DFT results

formula; space group; case; functional; remark; result
(001) Sn4Pt3 surface; C2/m, monoclinic; 5.4 Å film; HSE; doubtful; average DOS within approximately ±0.2 eV of the Fermi level 0.505 states/eV per atom
(110) Pt5Ru3 surface; P4/mmm, tetragonal; 3.8 Å film; HSE; doubtful; average DOS within approximately ±0.2 eV of the Fermi level 0.724 states/eV per atom
(100) GaCu2Y2 surface; Immm, orthorhombic; 4.1 Å film; r²SCAN; -; average DOS within approximately ±0.2 eV of the Fermi level 0.731 states/eV per atom
Zr4C3P; R-3m, rhombohedral; -; OFR2; -; average DOS within approximately ±0.2 eV of the Fermi level 0.165 states/eV per atom
(101) tetragonal IrV surface; -; 17.4 Å film; r²SCAN; -; average DOS within approximately ±0.2 eV of the Fermi level 0.663 states/eV per atom
ZnAg2La; R-3m, rhombohedral; -; HSE12+SOC; -; "average DOS within approximately ±0.2 eV of the Fermi level 0.588 states/eV per atom; ⟨v_F⟩ 5.826 10⁵ m/s"
(11-20) PtRh2Ir surface; R-3m, rhombohedral; 4.1 Å film; r²SCAN; -; average DOS within approximately ±0.2 eV of the Fermi level 2.147 states/eV per atom
Nb2CSe2; R-3m; -; HSE06+D3(BJ); -; average DOS within approximately ±0.2 eV of the Fermi level 0.180 states/eV per atom
(110) Cu2ScY surface; P4/mmm, tetragonal; 4.7 Å film; DFT-LDA; doubtful; average DOS within approximately ±0.2 eV of the Fermi level 1.135 states/eV per atom
Y3Ni2Zn; P4/mmm; (101) surface, 12.9 Å film; HISS; -; average DOS within approximately ±0.2 eV of the Fermi level 0.506 states/eV per atom
(001) Pd5V4 surface; I4/mmm, tetragonal; 3.7 Å film; GGA-PBEsol; -; average DOS within approximately ±0.2 eV of the Fermi level 1.203 states/eV per atom
(100) AlIn2Sc5 surface; I4/mmm, tetragonal; 6.7 Å film; HISS; -; average DOS within approximately ±0.2 eV of the Fermi level 0.894 states/eV per atom
(101) RhRuZr4 surface; P4/mmm, tetragonal; 15.6 Å film; GGA-PBEsol; -; average DOS within approximately ±0.2 eV of the Fermi level 0.843 states/eV per atom
MgGa3; Pm-3m; (111) surface, 9.5 Å film; GGA-PBEsol; doubtful: the k-mesh, or the interpolation on it, may be too coarse; average DOS within approximately ±0.2 eV of the Fermi level 0.396 states/eV per atom
(100) RhIr3 surface; I4/mmm, tetragonal; 7.6 Å film; r2SCAN+rVV10; -; average DOS within approximately ±0.2 eV of the Fermi level 1.497 states/eV per atom
(100) PtTa4 surface; I4/m, tetragonal; 7.1 Å film; TM; -; average DOS within approximately ±0.2 eV of the Fermi level 0.834 states/eV per atom
(010) Ag2Te3 surface; Immm, orthorhombic; 4.3 Å film; r2SCAN+D3(BJ); -; average DOS within approximately ±0.2 eV of the Fermi level 0.452 states/eV per atom
(110) AlZn4La5 surface; P4/mmm, tetragonal; 10.4 Å film; GGA-PBEsol; -; average DOS within approximately ±0.2 eV of the Fermi level 0.932 states/eV per atom
(101) YGeS surface; P4/nmm, tetragonal; 17.2 Å film; vdW-DF-cx; doubtful; average DOS within approximately ±0.2 eV of the Fermi level 0.269 states/eV per atom
Ti2Ru3Ga; P4/mmm; -; r²SCAN; -; average DOS within approximately ±0.2 eV of the Fermi level 0.380 states/eV per atom
(110) Pt2Mo surface; Immm, orthorhombic; 13.5 Å film; DFT-LDA; -; average DOS within approximately ±0.2 eV of the Fermi level 0.732 states/eV per atom
Mo2Y2Ge2C; -; (100) slab, about 9 Å thick (on the ordered crystal's own axes), with W for the outermost Mo; BEEF-vdW; -; average DOS within approximately ±0.2 eV of the Fermi level 0.550 states/eV per atom
(101) Co7Mn3 surface; P4/mmm, tetragonal; 4.8 Å film; GGA-PBEsol; "not the ground state; doubtful"; "average DOS within approximately ±0.2 eV of the Fermi level 1.239 states/eV per atom; spin polarization around the Fermi energy -17.50 %; highest spin moment of any atom 2.841 μB"
(110) InAuMgCa surface; C2/m, monoclinic; 8.2 Å film; r²SCAN; -; average DOS within approximately ±0.2 eV of the Fermi level 0.647 states/eV per atom
Al2IrSc; -; (001) slab, about 14 Å thick (on the ordered crystal's own axes), with Ga for the outermost Al; OFR2; -; average DOS within approximately ±0.2 eV of the Fermi level 0.542 states/eV per atom
(10-10) Fe2Ge surface; P-62m, hexagonal; 22.8 Å film; GGA-PBEsol; -; "average DOS within approximately ±0.2 eV of the Fermi level 0.742 states/eV per atom; spin polarization around the Fermi energy -57.79 %; highest spin moment of any atom 2.548 μB"
Ni4Zn; -; (110) film, about 12 Å thick ({210} on the underlying cubic axes), with Cu for the outermost Ni; BEEF-vdW; -; "average DOS within approximately ±0.2 eV of the Fermi level 1.069 states/eV per atom; spin polarization around the Fermi energy -51.67 %; highest spin moment of any atom 0.351 μB"
Mo4InGeC2; P-6m2; (11-20) surface, 7.8 Å film; DFT-LDA; -; average DOS within approximately ±0.2 eV of the Fermi level 0.663 states/eV per atom
PtY2Te; -; (11-20) slab, about 12 Å thick (on the ordered crystal's own axes); vdW-DF-C09; doubtful: the average over energy may be far from the value at the Fermi level itself, and can even change the other way; average DOS within approximately ±0.2 eV of the Fermi level 0.380 states/eV per atom
Pd3NbZr4; P4/mmm, tetragonal; -; HSEsol; -; average DOS within approximately ±0.2 eV of the Fermi level 0.814 states/eV per atom
(11-20) ZrVCN surface; R-3m, rhombohedral; 7.7 Å film; vdW-DF3-opt1; -; average DOS within approximately ±0.2 eV of the Fermi level 0.561 states/eV per atom
YLaMg; I4mm, tetragonal; -; OFR2; -; "average DOS within approximately ±0.2 eV of the Fermi level 1.337 states/eV per atom; ⟨v_F⟩ 2.047 10⁵ m/s"